First-principles data

Within r²SCAN+SOC, Ta3Ga (P4/mmm) is found to have a heat of formation of -0.19 eV per atom.
Al₂Co₂Ge (P3̄m1) was studied in HSE12, where its D(E) averaged from about 0.2 eV below to about 0.2 eV above EF equals 0.386 states/eV per atom.